Simulation summary

Q: What does transition-state theory on rev-vdW-DF2//r²SCAN+rVV10 (no better than guessing on published processes) give for the initial uptake of BCl3 with no inhibitor on H/Si(100)-(2×1) (1 H per dimer atom) vs a-SiO$_2$ (OH density 4.1 nm⁻²) (precursor at 10 Pa) (remark: this method missed its lab check on sticking probabilities; first steps on ideal surfaces, not a film's selectivity; one patch of a glass that a learned potential made; the limits are for a further step that takes 1 s or no time; the slab has a lower form; this approach missed its lab check on selectivity)?
A: The lower bound on log10 of the ratio of the uptake rate on H-terminated Si to that on SiO$_2$ at 400 °C is -14.9, the lower bound on log10 of the ratio of the uptake rate on H-terminated Si to that on SiO$_2$ at 500 °C is -14.5, the lower bound on log10 of the ratio of the uptake rate on H-terminated Si to that on SiO$_2$ at 600 °C is -14.3, the upper bound on log₁₀[r$_{uptake}$(H-terminated Si)/r$_{uptake}$(SiO$_2$)] at T = 400 °C is -5.4, the upper bound on log₁₀[r$_{uptake}$(H-terminated Si)/r$_{uptake}$(SiO$_2$)] at T = 500 °C is -4.7 and the upper bound on log₁₀[r$_{uptake}$(H-terminated Si)/r$_{uptake}$(SiO$_2$)] at T = 600 °C is -4.1.